First-principles data

* FeNiPt2 (space group P4/mmm), In_Fe center, 1 in 8: PBEsol+DMFT largest long-lived d-shell local moment in the paramagnetic state 2.855 Bohr magnetons, max. instantaneous d moment 3.011 Bohr magnetons
* Se4TaTi (space group C2/m): PET-OMAD-S (machine-learned potential) Voigt–Reuss–Hill shear modulus 28.09 GPa, E_VRH 70.97 GPa, highest Gamma-point phonon wavenumber of the calculated cell 265.4 cm^-1, ν (Hill average) 0.263, longitudinal sound speed in the polycrystalline material 3.732 km/s, vt (polycrystal) 2.116 km/s